{"formula": "A-site-ordered perovskite YCu3Mn4O12", "sg": "Im-3", "xc": "r2SCAN+U", "permittivity at 633 nm (ε1)": 6.5, "permittivity at 633 nm (ε2)": 4.1}
{"formula": "ZrTiPt6", "sg": "P63/mmc", "xc": "r²SCAN", "permittivity at 633 nm (ε1)": 23, "permittivity at 633 nm (ε2)": 35}
{"formula": "Sr2MgNbO6", "sg": "Fm-3m", "xc": "r²SCAN", "permittivity at 633 nm (ε1)": 2.3, "permittivity at 633 nm (ε2)": 0.17}
{"formula": "TiNbTe4", "sg": "P2/m", "xc": "r2SCAN+rVV10", "permittivity at 633 nm (ε1)": 5.1, "permittivity at 633 nm (ε2)": 5.8}
{"formula": "FeSi-type manganese silicide", "xc": "r²SCAN", "permittivity at 633 nm (ε1)": 9.8, "permittivity at 633 nm (ε2)": 17}
{"formula": "La2MgPt3Zn4", "sg": "P-4m2", "xc": "r²SCAN", "permittivity at 633 nm (ε1)": -8.0, "permittivity at 633 nm (ε2)": 12}
{"formula": "La3Rh3Ga8", "sg": "C2/m", "xc": "r²SCAN", "permittivity at 633 nm (ε1)": -1.2, "permittivity at 633 nm (ε2)": 23}
{"formula": "SrNi5Sn2", "sg": "Immm", "xc": "r²SCAN", "permittivity at 633 nm (ε1)": -6.6, "permittivity at 633 nm (ε2)": 13}
{"formula": "WMoTeS3", "sg": "P3m1", "xc": "r2SCAN+rVV10", "permittivity at 633 nm (ε1)": 17, "permittivity at 633 nm (ε2)": 7.8}
{"formula": "ZrFe4Zn8", "sg": "I4/mmm", "xc": "r²SCAN", "permittivity at 633 nm (ε1)": 1.4, "permittivity at 633 nm (ε2)": 21}
{"formula": "CaCu2", "sg": "Imma", "xc": "r²SCAN", "permittivity at 633 nm (ε1)": -9.8, "permittivity at 633 nm (ε2)": 17}
{"formula": "YSnGe2", "sg": "P4/mmm", "xc": "r²SCAN", "permittivity at 633 nm (ε1)": -19, "permittivity at 633 nm (ε2)": 24}
{"formula": "SrCaAu4In2", "sg": "R-3m", "xc": "r²SCAN", "permittivity at 633 nm (ε1)": -12, "permittivity at 633 nm (ε2)": 7.7}
{"formula": "Y6Ni2Rh", "sg": "Immm", "xc": "r²SCAN", "permittivity at 633 nm (ε1)": -1.2, "permittivity at 633 nm (ε2)": 21}
{"formula": "Sr3Mg2Sn4", "sg": "C2/m", "xc": "r²SCAN", "permittivity at 633 nm (ε1)": 13, "permittivity at 633 nm (ε2)": 22}
{"formula": "Ca3ScPd4", "sg": "P4/mmm", "xc": "r²SCAN", "permittivity at 633 nm (ε1)": -9.6, "permittivity at 633 nm (ε2)": 7.8}